First-principles data

A (001)-oriented film of Cu (ca. 11 Å thick, outermost copper exchanged for gold) was studied in DFT-LDA, where its electronic density of states near the Fermi level (within about 0.2 eV) equals 0.299 states/eV per atom.
Within RPBE, a neutral tin vacancy (VSn) in a sheet of SnGeSe4 (36-atom supercell, referenced to the pure elements) (remark: doubtful: it includes the strain energy of another functional's geometry) is found to have a formation energy of 3.32 eV.